Boltzmann equation in the hybrid HSE06 run on tetragonal CsCuMoTe4 (I-4), temperature: 300 finished: mean lattice thermal conductivity at 300 K by the Boltzmann equation in HSE06 = 0.48 W/(m K), lattice thermal conductivity in its worst direction at 300 K by the Boltzmann equation in HSE06 = 0.21 W/(m K), ratio of the best direction's lattice thermal conductivity to the worst's at 300 K by the Boltzmann equation in HSE06 = 4.81, mean width of the phonons, as a share of their frequency, at 300 K by the Boltzmann equation in HSE06 = 6.00 %, share of the lattice thermal conductivity that is tunnelling between modes at 300 K by the Boltzmann equation in HSE06 = 13.27 %